Computed values

Q: What does DFT-r2SCAN give for Th2TaVN6 (space group P21/c)?
A: The states at Fermi level with spin-orbit coupling is 0.003 per eV per atom.

Task: estimate the r2SCAN+rVV10 result for RaCe$_2$Te$_3$ (space group P-3m1, No. 164).
Answer: states at Fermi level with spin-orbit coupling 0.88 per eV per atom